{"formula": "the reaction MoH2(EtCp)2* + O* → MoH2(cyclo[C(CHCH3)CHCHCHCH])(EtCp)* + OH* on Mo(110)", "xc": "harmonic transition-state theory on r²SCAN+rVV10//rev-vdW-DF2", "remark": "the same calculation in rev-vdW-DF2 missed its lab check on barriers", "lg(kf/s⁻¹) at 200 °C, site-normalised, unit coverages": -1.4, "lg(kf/s⁻¹) at 300 °C, site-normalised, unit coverages": 1.0, "lg(kf/s⁻¹) at 400 °C, site-normalised, unit coverages": 2.7, "log10 of the backward rate constant in site⁻¹ s⁻¹ at 300 °C and unit coverages": 3.6}
{"formula": "the reaction Ti(NH)I* + H* → Ti(NH)* + HI* on N/Ti-terminated TiN(100)", "xc": "harmonic transition-state theory on optB88-vdW//rev-vdW-DF2", "remark": "the same calculation in rev-vdW-DF2 missed its lab check on barriers; no saddle, and the path may rise further", "lg(kf/s⁻¹) at 200 °C, site-normalised, unit coverages": -13.8, "lg(kf/s⁻¹) at 300 °C, site-normalised, unit coverages": -8.8, "lg(kf/s⁻¹) at 400 °C, site-normalised, unit coverages": -5.3, "log10 of the backward rate constant in site⁻¹ s⁻¹ at 300 °C and unit coverages": 13.1}
{"formula": "decomposition of adsorbed Si(CH3)(CHCH2) to adsorbed SiCHCH2 and adsorbed CH3 on the Cu(111) surface", "xc": "harmonic transition-state theory on r²SCAN+rVV10//rev-vdW-DF2", "remark": "the same calculation in rev-vdW-DF2 missed its lab check on barriers", "log10(kf/s⁻¹) at 200 °C": -0.7, "log10(kf/s⁻¹) at 300 °C": 1.7, "log10(kf/s⁻¹) at 400 °C": 3.4, "log10 of the backward rate constant in site⁻¹ s⁻¹ at 300 °C and unit coverages": 8.1}
{"formula": "reaction cyclo[CH(SiCl2)CHCHCHCH]* → (Cp)* + SiCl2* on Si-terminated ZrSi2(021) (axes c < a < b)", "xc": "harmonic transition-state theory on RPBE//rev-vdW-DF2", "log10(kf/s⁻¹) at 200 °C": 9.0, "log10(kf/s⁻¹) at 300 °C": 9.8, "log10(kf/s⁻¹) at 400 °C": 10.3, "log10 of the backward rate constant in site⁻¹ s⁻¹ at 300 °C and unit coverages": 4.1}
{"formula": "decomposition of adsorbed CH3NH to adsorbed CH3 and adsorbed NH on the Ru(10-11) surface", "xc": "harmonic transition-state theory on RPBE//rev-vdW-DF2", "log10(kf/s⁻¹) at 200 °C": 0.1, "log10(kf/s⁻¹) at 300 °C": 2.5, "log10(kf/s⁻¹) at 400 °C": 4.1, "log10 of the backward rate constant in site⁻¹ s⁻¹ at 300 °C and unit coverages": -4.9}
{"formula": "the reaction C2* → 2 C* on Si-terminated NiSi2(111)", "xc": "harmonic transition-state theory on rev-vdW-DF2", "remark": "this method missed its lab check on barriers; the surface itself rearranges; a much lower path may exist", "log10(kf/s⁻¹) at 200 °C": -16.9, "log10(kf/s⁻¹) at 300 °C": -11.7, "log10(kf/s⁻¹) at 400 °C": -8.1, "log10 of the backward rate constant in site⁻¹ s⁻¹ at 300 °C and unit coverages": 4.4}
{"formula": "elementary step NbBr2(ads) + H(ads) → NbBr(ads) + HBr(ads) on the Si-terminated (10-12) surface of NbSi2", "xc": "harmonic transition-state theory on rev-vdW-DF2", "remark": "this method missed its lab check on barriers; the surface itself rearranges", "lg(kf/s⁻¹) at 200 °C, site-normalised, unit coverages": -4.7, "lg(kf/s⁻¹) at 300 °C, site-normalised, unit coverages": -1.4, "lg(kf/s⁻¹) at 400 °C, site-normalised, unit coverages": 1.0}
{"formula": "reaction W(Cp)* + O* → W* + cyclo[CH(O)CHCHCHCH]* on W(110)", "xc": "harmonic transition-state theory on rev-vdW-DF2", "remark": "this method missed its lab check on barriers; the saddle is only one stage's, and another may be higher; the barrier may be too low, as DFT didn't follow the whole path; DFT didn't follow the whole path", "lg(kf/s⁻¹) at 200 °C, site-normalised, unit coverages": -11.7, "lg(kf/s⁻¹) at 300 °C, site-normalised, unit coverages": -7.8, "lg(kf/s⁻¹) at 400 °C, site-normalised, unit coverages": -5.0, "log10 of the backward rate constant in site⁻¹ s⁻¹ at 300 °C and unit coverages": 6.1}
{"formula": "bond scission in SiBrI3* yielding SiBrI2* + I* on hexagonal MoSi2(10-11) terminated by Si atoms", "xc": "harmonic transition-state theory on r²SCAN+rVV10//rev-vdW-DF2", "remark": "the same calculation in rev-vdW-DF2 missed its lab check on barriers", "log10(kf/s⁻¹) at 200 °C": 6.7, "log10(kf/s⁻¹) at 300 °C": 7.8, "log10(kf/s⁻¹) at 400 °C": 8.6, "log10 of the reactive uptake coefficient per gas-surface collision at T = 300 °C": -3.8}
{"formula": "dissociation of adsorbed N2H4 into adsorbed NH2NH and H on NH-precovered Ir(111) (3.9 NH per nm²)", "case": "simulation cell of 1.03 nm² in the surface plane", "xc": "harmonic transition-state theory on rev-vdW-DF2", "remark": "this method missed its lab check on clean surfaces' barriers; the layer has a lower arrangement that the search missed; the search may have missed a lower arrangement of the layer", "log10(kf/s⁻¹) at 200 °C": 6.5, "log10(kf/s⁻¹) at 300 °C": 7.4, "log10(kf/s⁻¹) at 400 °C": 8.1, "log10 of the backward rate constant in site⁻¹ s⁻¹ at 300 °C and unit coverages": 8.1}
{"formula": "reaction Ni(iPr-dad)2* → Ni(CH3CH(CH2)NCHCHNCH(CH3)CH3)(iPr-dad)* + H* on Ni-terminated δ-Ni2Si(100) (axes b < a < c)", "case": "iPr-dad: 1,4-diisopropyl-1,4-diazabutadiene", "xc": "harmonic transition-state theory on r²SCAN+rVV10//rev-vdW-DF2", "remark": "the same calculation in rev-vdW-DF2 missed its lab check on barriers; may include the slab's own magnetism; the barrier may be too low, as DFT didn't follow the whole path", "log10(kf/s⁻¹) at 200 °C": 2.3, "log10(kf/s⁻¹) at 300 °C": 4.1, "log10(kf/s⁻¹) at 400 °C": 5.4}
{"formula": "reaction HiPr-amd* → iPr-amd* + H* on Al/Ni-terminated NiAl(110)", "case": "HiPr-amd: N,N'-diisopropylacetamidine, iPr-amd: N,N'-diisopropylacetamidinate", "xc": "harmonic transition-state theory on r²SCAN+rVV10//rev-vdW-DF2", "remark": "the same calculation in rev-vdW-DF2 missed its lab check on barriers", "log10(kf/s⁻¹) at 200 °C": 8.2, "log10(kf/s⁻¹) at 300 °C": 8.9, "log10(kf/s⁻¹) at 400 °C": 9.4, "log10 of the backward rate constant in site⁻¹ s⁻¹ at 300 °C and unit coverages": 5.1, "log10 of the reactive uptake coefficient per gas-surface collision at T = 300 °C": 0.0}
{"formula": "decomposition of adsorbed CHCHCCH to adsorbed CHCHC and adsorbed CH on the Rh(211) surface", "xc": "harmonic transition-state theory on rev-vdW-DF2", "remark": "this method missed its lab check on barriers", "log10(kf/s⁻¹) at 200 °C": 6.2, "log10(kf/s⁻¹) at 300 °C": 7.3, "log10(kf/s⁻¹) at 400 °C": 8.2, "log10 of the backward rate constant in site⁻¹ s⁻¹ at 300 °C and unit coverages": 1.8}
{"formula": "CH2CHCCH* dissociation to CHCHCCH* + H* on Si-terminated IrSi(011) (cell axes ordered b < a < c)", "xc": "harmonic transition-state theory on rev-vdW-DF2", "remark": "this method missed its lab check on barriers", "log10(kf/s⁻¹) at 200 °C": 6.6, "log10(kf/s⁻¹) at 300 °C": 7.8, "log10(kf/s⁻¹) at 400 °C": 8.6, "log10 of the backward rate constant in site⁻¹ s⁻¹ at 300 °C and unit coverages": 7.8, "log10 of the reactive uptake coefficient per gas-surface collision at T = 300 °C": 0.0}
{"formula": "the reaction MoOCl2* → MoOCl* + Cl* on Si-terminated Mo5Si3(110)", "xc": "harmonic transition-state theory on rev-vdW-DF2", "remark": "this method missed its lab check on barriers; the barrier may be too low, as DFT didn't follow the whole path; the saddle is mainly another motion than the bond's breaking", "log10(kf/s⁻¹) at 200 °C": 4.9, "log10(kf/s⁻¹) at 300 °C": 6.4, "log10(kf/s⁻¹) at 400 °C": 7.5, "log10 of the backward rate constant in site⁻¹ s⁻¹ at 300 °C and unit coverages": 4.7}
{"formula": "reaction CH2NH* → CH2* + NH* on Si/Ti-terminated C54-TiSi2(131) (axes a < b < c)", "xc": "harmonic transition-state theory on rev-vdW-DF2", "remark": "this method missed its lab check on barriers", "log10(kf/s⁻¹) at 200 °C": 2.7, "log10(kf/s⁻¹) at 300 °C": 4.7, "log10(kf/s⁻¹) at 400 °C": 6.2, "log10 of the backward rate constant in site⁻¹ s⁻¹ at 300 °C and unit coverages": -5.9, "log10 of the reactive uptake coefficient per gas-surface collision at T = 300 °C": 0.0}